Simulation summary

Within r2SCAN, an O atom (bonded to 2 In and 2 Zn; 3.07 Å from the defect) at an O vacancy (charge 0; the missing O was bonded to 3 In; nearest metals In at 2.0 Å, Zn at 2.2 Å, In at 2.4 Å, In at 2.5 Å and In at 2.9 Å) in amorphous In-Ga-Zn oxide (In:Ga:Zn = 5:1:3) (remark: such values missed their lab check; a learned potential made the glass; the structure isn't a minimum in HSE06; it may ionize in a larger cell) is found to have a C_Q (e²qQ/h) of ¹⁷O of 2.65 MHz and an electric field gradient asymmetry parameter of 0.42.
Within r2SCAN, an O atom (bonded to 2 In and 2 Ga; 3.13 Å from the defect) at interstitial H (charge -1; as H on metal; nearest metals In at 1.8 Å, In at 2.1 Å, Ga at 3.3 Å, Zn at 3.4 Å and In at 3.6 Å) in amorphous In-Ga-Zn-O (In:Ga:Zn = 2:2:1) (remark: such values missed their lab check; a learned potential made the glass; usually not the lowest form at this charge) is found to have a C_Q (e²qQ/h) of ¹⁷O of -3.10 MHz and an electric field gradient asymmetry parameter of 0.41.
Within HSE06 on r2SCAN geometries, an O atom (bonded to 3 Ga; 2.75 Å from the defect) at an O vacancy holding two H (charge +2; as one H on metal and a hydroxyl; the missing O was bonded to 2 Ga and 1 Zn; nearest metals Ga at 1.7 Å, Zn at 1.9 Å, Ga at 2.5 Å, Ga at 3.1 Å and In at 3.5 Å) in amorphous In-Ga-Zn oxide (In:Ga:Zn = 1:3:2) (remark: such values missed their lab check; a learned potential made the glass) is found to have a C_Q (e²qQ/h) of ¹⁷O of 5.78 MHz.
Within HSE06 on r2SCAN geometries, an O atom (bonded to 3 In; 3.35 Å from the defect) at an O vacancy holding one H (charge +1; as H on metal; the missing O was bonded to 4 In; nearest metals In at 2.2 Å, In at 2.2 Å, In at 2.4 Å, In at 2.6 Å and In at 3.6 Å) in amorphous In₂O₃ (a-In₂O₃) (remark: such values missed their lab check; a learned potential made the glass; includes a lasting rearrangement of the glass) is found to have a C_Q (e²qQ/h) of ¹⁷O of 4.04 MHz.
Within HSE06 on r2SCAN geometries, an O atom (bonded to 1 In, 1 Ga and 2 Zn at 1.90 to 2.32 Å) in amorphous In-Ga-Zn oxide (In:Ga:Zn = 3:1:2) (defect-free, quenched sample 3) (remark: such values missed their lab check; a learned potential made the glass) is found to have a C_Q (e²qQ/h) of ¹⁷O of -2.37 MHz.
An O atom (bonded to 1 In, 1 Ga and 2 Zn; 3.91 Å from the defect) at an O vacancy holding one H (charge -1; as H on metal; the missing O was bonded to 2 In and 1 Ga; nearest metals In at 1.9 Å, Ga at 1.9 Å, In at 2.1 Å, Zn at 3.9 Å and Zn at 3.9 Å) in amorphous InGaZnO₄ with a low mass density of 5.53 g cm⁻³ was studied in LAK on r2SCAN geometries (remark: such values missed their lab check; a learned potential made the glass; metals trap two of the electrons, and in HSE06 such forms are almost never as stable as charge +1; the sign means little, as η is near 1), where its C_Q (e²qQ/h) of ¹⁷O equals -2.86 MHz.
An O atom (bonded to 1 In and 3 Zn; 2.87 Å from the defect) at an O vacancy holding one H (charge -1; as H on metal; the missing O was bonded to 4 Zn; nearest metals Zn at 1.8 Å, Zn at 1.9 Å, Zn at 2.4 Å, Zn at 2.6 Å and Zn at 3.2 Å) in amorphous In-Zn oxide (In:Zn = 1:5) was studied in LAK on r2SCAN geometries (remark: such values missed their lab check; a learned potential made the glass; it may ionize in a larger cell; metals trap two of the electrons, and in HSE06 such forms are almost never as stable as charge +1), where its C_Q (e²qQ/h) of ¹⁷O equals 2.82 MHz.
Within HSE06 on r2SCAN geometries, an O atom (bonded to 2 Ga and 1 Zn; 3.28 Å from the defect) at an O vacancy holding one H (charge -1; as H on metal; the missing O was bonded to 3 Ga; nearest metals Ga at 1.8 Å, Ga at 1.9 Å, Ga at 2.3 Å, Zn at 3.1 Å and Zn at 3.2 Å) in amorphous GaZnO_x (Ga/Zn = 1/1) (remark: such values missed their lab check; a learned potential made the glass; metals trap two of the electrons, and in HSE06 such forms are almost never as stable as charge +1) is found to have a C_Q (e²qQ/h) of ¹⁷O of 4.91 MHz.
An O atom (bonded to 2 In and 2 Zn at 2.04 to 2.25 Å) in amorphous InZnO_x (In/Zn = 1/1) (defect-free, quenched sample 2) was studied in HSE06 on r2SCAN geometries (remark: such values missed their lab check; a learned potential made the glass), where its C_Q (e²qQ/h) of ¹⁷O equals -3.01 MHz.
An O atom (bonded to 1 In and 2 Ga; to 1 In and 3 Ga without the defect; 3.13 Å from the defect) at an O vacancy (charge +2; the missing O was bonded to 2 In and 1 Ga; nearest metals Ga at 2.5 Å, In at 2.5 Å, In at 2.6 Å, Ga at 2.7 Å and In at 3.4 Å) in amorphous InGaO_x (In/Ga = 1/1) was studied in r2SCAN (remark: such values missed their lab check; a learned potential made the glass), where its C_Q (e²qQ/h) of ¹⁷O equals 3.70 MHz and its electric field gradient asymmetry parameter equals 0.36.
Within r2SCAN, an O atom (bonded to 1 In, 1 Ga and 1 Zn at 1.83 to 2.07 Å) in amorphous In-Ga-Zn-O (In:Ga:Zn = 1:1:2) (defect-free, quenched sample 5) (remark: such values missed their lab check; a learned potential made the glass) is found to have a C_Q (e²qQ/h) of ¹⁷O of 5.70 MHz and an electric field gradient asymmetry parameter of 0.42.
Within r2SCAN, an O atom (bonded to 1 In and 2 Ga; 2.75 Å from the defect) at interstitial H (charge -1; as a hydroxyl; nearest metals Ga at 2.5 Å, Ga at 2.6 Å, Ga at 2.6 Å, In at 2.9 Å and In at 2.9 Å) in amorphous In-Ga-Zn oxide (In:Ga:Zn = 2:3:1) (remark: such values missed their lab check; a learned potential made the glass; it may ionize in a larger cell; metals trap two of the electrons, and in HSE06 such forms are almost never as stable as charge +1) is found to have a C_Q (e²qQ/h) of ¹⁷O of 5.07 MHz and an electric field gradient asymmetry parameter of 0.19.
Within LAK on r2SCAN geometries, an O atom (bonded to 2 In and 2 Zn; 3.88 Å from the defect) at an O vacancy (charge 0; the missing O was bonded to 2 In and 2 Zn; nearest metals Zn at 2.1 Å, In at 2.3 Å, Zn at 2.3 Å, In at 2.5 Å and Zn at 2.9 Å) in amorphous In-Ga-Zn-O (In:Ga:Zn = 5:1:6) (remark: such values missed their lab check; a learned potential made the glass; it may ionize in a larger cell) is found to have a C_Q (e²qQ/h) of ¹⁷O of 2.69 MHz.
An O atom (bonded to 4 In at 2.18 to 2.26 Å) in amorphous In-Ga-Zn-O (In:Ga:Zn = 10:1:1) (defect-free, quenched sample 2) was studied in LAK on r2SCAN geometries (remark: such values missed their lab check; a learned potential made the glass), where its C_Q (e²qQ/h) of ¹⁷O equals 2.90 MHz.
An O atom (bonded to 2 Ga and 1 Zn; 3.42 Å from the defect) at interstitial H (charge -1; as H on metal; nearest metals Ga at 1.6 Å, Zn at 1.9 Å, Ga at 2.5 Å, Zn at 3.2 Å and Zn at 3.5 Å) in amorphous In-Ga-Zn-O (In:Ga:Zn = 1:3:6) was studied in HSE06 on r2SCAN geometries (remark: such values missed their lab check; a learned potential made the glass; usually not the lowest form at this charge), where its C_Q (e²qQ/h) of ¹⁷O equals 5.37 MHz.
Within HSE06 on r2SCAN geometries, an O atom (bonded to 1 Ga and 2 Zn; 3.07 Å from the defect) at an O vacancy (charge 0; the missing O was bonded to 2 Ga and 1 Zn; nearest metals Ga at 1.5 Å, Ga at 1.7 Å, Zn at 2.2 Å, Ga at 3.2 Å and Ga at 3.3 Å) in amorphous GaZnO_x (Ga/Zn = 2/1) (remark: such values missed their lab check; a learned potential made the glass) is found to have a C_Q (e²qQ/h) of ¹⁷O of 5.30 MHz.
Within HSE06 on r2SCAN geometries, an O atom (bonded to 1 In and 3 Zn; 2.15 Å from the defect) at an O vacancy holding two H (charge +2; as one H on metal and a hydroxyl; the missing O was bonded to 3 In and 1 Zn; nearest metals Zn at 2.1 Å, In at 2.1 Å, In at 2.2 Å, In at 2.7 Å and Zn at 2.8 Å) in amorphous InZnO_x (In/Zn = 1/3) (remark: such values missed their lab check; a learned potential made the glass) is found to have a C_Q (e²qQ/h) of ¹⁷O of 4.79 MHz.
An O atom (bonded to 1 In, 1 Ga and 2 Zn at 1.86 to 2.13 Å) in amorphous In-Ga-Zn oxide (In:Ga:Zn = 4:2:3) (defect-free, quenched sample 6) was studied in HSE06 on r2SCAN geometries (remark: such values missed their lab check; a learned potential made the glass; the sign means little, as η is near 1), where its C_Q (e²qQ/h) of ¹⁷O equals -2.65 MHz.
An O atom (bonded to 4 Zn; 3.80 Å from the defect) at an O vacancy holding two H (charge 0; as two H on metals; the missing O was bonded to 1 Ga and 2 Zn; nearest metals Zn at 1.8 Å, Zn at 1.9 Å, Ga at 2.4 Å, Zn at 3.3 Å and Ga at 3.3 Å) in amorphous In-Ga-Zn-O (In:Ga:Zn = 1:1:4) was studied in r2SCAN (remark: such values missed their lab check; a learned potential made the glass; the sign means little, as η is near 1), where its C_Q (e²qQ/h) of ¹⁷O equals 2.56 MHz and its electric field gradient asymmetry parameter equals 0.99.
Within LAK on r2SCAN geometries, an O atom (bonded to 1 In and 2 Ga; 3.69 Å from the defect) at an O vacancy holding two H (charge 0; as two H on metals; the missing O was bonded to 4 Ga; nearest metals Ga at 1.6 Å, Ga at 2.1 Å, Ga at 2.3 Å, Ga at 2.3 Å and Ga at 3.2 Å) in amorphous In-Ga oxide (In:Ga = 1:2) (remark: such values missed their lab check; a learned potential made the glass) is found to have a C_Q (e²qQ/h) of ¹⁷O of 4.49 MHz.
An O atom (bonded to 1 In and 3 Zn at 1.90 to 2.37 Å) in amorphous InZnO_x (In/Zn = 1/2) (defect-free, quenched sample 2) was studied in r2SCAN with semicore states (remark: such values missed their lab check; a learned potential made the glass), where its C_Q (e²qQ/h) of ¹⁷O equals -2.97 MHz.
Within HSE06 on r2SCAN geometries, an O atom (bonded to 1 In, 1 Ga and 2 Zn; 3.69 Å from the defect) at an O vacancy (charge +2; the missing O was bonded to 2 In and 2 Zn; nearest metals In at 2.0 Å, Zn at 2.3 Å, Zn at 2.3 Å, In at 3.0 Å and Zn at 3.4 Å) in amorphous In-Ga-Zn oxide (In:Ga:Zn = 3:1:1) (remark: such values missed their lab check; a learned potential made the glass; includes a lasting rearrangement of the glass) is found to have a C_Q (e²qQ/h) of ¹⁷O of -2.96 MHz.
An O atom (bonded to 2 Ga and 1 Zn; 3.51 Å from the defect) at interstitial H (charge -1; as a hydroxyl; nearest metals Ga at 2.4 Å, Zn at 2.6 Å, In at 2.8 Å, In at 2.9 Å and Ga at 3.2 Å) in amorphous In-Ga-Zn-O (In:Ga:Zn = 1:4:1) was studied in LAK on r2SCAN geometries (remark: such values missed their lab check; a learned potential made the glass; metals trap two of the electrons, and in HSE06 such forms are almost never as stable as charge +1), where its C_Q (e²qQ/h) of ¹⁷O equals 5.65 MHz.
An O atom (bonded to 1 In and 2 Ga; 2.87 Å from the defect) at an O vacancy (charge 0; the missing O was bonded to 1 In, 1 Ga and 1 Zn; nearest metals Ga at 1.5 Å, In at 1.7 Å, Zn at 2.0 Å, Ga at 3.1 Å and Zn at 3.5 Å) in amorphous In-Ga-Zn oxide (In:Ga:Zn = 2:1:1) was studied in LAK on r2SCAN geometries (remark: such values missed their lab check; a learned potential made the glass), where its C_Q (e²qQ/h) of ¹⁷O equals 5.32 MHz.